DFT results

Crystal  Space group  Case  Theory  Remark  Result
ordered Cd₀.₅Zn₀.₅Te  Cm  In_Cd, 2a position with (x, y, z) = (0, 0, 0)  DFT-HSE06  further charges may be stable  transition level above valence band (+1/-1) 1.79 eV; transition level below conduction band (+1/-1) 0.04 eV
ordered Hf₀.₅Zr₀.₅O₂  Pc  Hᵢ-Oᵢ associate, long-range-ordered alloy  DFT-HSE06  -  transition level above valence band (+1/-1) 1.97 eV; transition level below conduction band (+1/-1) 3.61 eV; transition level above valence band (-1/-3) 4.20 eV; transition level below conduction band (-1/-3) 1.38 eV
yttrium scandium indium selenide YSc₂In₃Se₆  C2/m  Y_In, Wyck. 4h, x/a = 0, y/b = 0.16, z/c = 0.5  r2SCAN+rVV10 with HSE06 band edges  further charges may be stable  transition level above valence band (+2/+1) 0.67 eV; transition level below conduction band (+2/+1) 0.06 eV; transition level above valence band (+1/0) 0.71 eV; transition level below conduction band (+1/0) 0.02 eV
Ga₄Sb₂SeSn  I4̄2m  N_Se  r2SCAN+rVV10 with HSE06 band edges  -  transition level above valence band (0/-1) 0.02 eV; transition level below conduction band (0/-1) 0.65 eV